DFT results

RPBE on r2SCAN geometries gives Hf solute in NbN (niobium nitride) (space group P6̄m2) (Δμ_i ≤ 0 and vacancy E_f ≥ 0 as the only bounds on the rich limits, no limits from other compounds) (remark: the same calculation in r2SCAN missed its lab check) an activation energy for Nb-vacancy-mediated diffusion at equilibrium under Nb-rich conditions, referenced to the most stable site of 5.69 eV and a N-rich equilibrium activation enthalpy of diffusion via V_Nb, with its most stable site as the zero of energy of 3.78 eV.